Simulation summary

TASK gives an O vacancy with Mg in place of Hf beside it near the interface of amorphous HfO2 on amorphous In2O3 (0.6 Å into the amorphous In2O3 from interface 1) (remark: one site in one model; shallow levels aren't counted; a nearby site is lower; a lower state of another sort isn't counted) a stable charge state at the a-In₂O₃ VBM of 2 e and a stable charge state with the Fermi level at the conduction band minimum of a-In₂O₃ of 0.00 e.